Computed values

[PET-MAD-S 1.6 (machine-learned potential)] MgZn3O4 (Cmmm), -1.6% uniaxial strain along [100]: energy difference ΔE with respect to the unstrained lattice = 1.793 meV atom⁻¹, uniaxial normal stress (compression negative) = -3.803 GPa
[optB88-vdW] Ba2Ca8ZnCd (I4/mmm): polycrystalline transverse sound velocity = 1.863 km/s, Debye temperature from elastic constants = 181.7 K
[r2SCAN+rVV10] Pb2GeSSe5 (P3m1): mean atomic volume = 23.8 Å^3/atom
[AM05] V3B4 (Immm, No. 71), uniaxial strain ε = +2% along [100]: average DOS within approximately ±0.2 eV of the Fermi level = 0.413 states/eV per atom
[GGA-PBEsol] YZrAl4 (F-43m): formation enthalpy = -0.53 eV per atom
[r²SCAN] CsK2OCl (P4/mbm): calculated minimum direct energy gap = 1.107 eV
[GGA-PBEsol] InAl5As6 (R3, No. 146): Voigt–Reuss–Hill shear modulus = 35.75 GPa, VRH Young's modulus = 91.49 GPa, elastic tensor component C11 = 121.5 GPa, elastic tensor component C12 = 48.57 GPa, elastic tensor component C13 = 35.36 GPa
[AM05] RbTlIn2Se2 (P-1) (remark: doubtful: it includes the strain energy of another functional's geometry): ΔH_mix relative to RbInSe (Cmcm) and TlInSe (Cmcm) = -9.947 meV atom⁻¹